Calculated properties

Compound & Space group & Theory & Bulk modulus [GPa] \\
\hline
CoGa3Si2O10 & P21212, no. 18 & DFT (r2SCAN) & 161 \\
KSc2Zr2C3Cl2 & R-3m, no. 166 & r²SCAN+rVV10 & 106 \\
Nb4InB6S2 & P-6m2, no. 187 & DFT (r2SCAN) & 133 \\
Ni9SiB2 & Pnma, no. 62 & DFT (r2SCAN) & 231 \\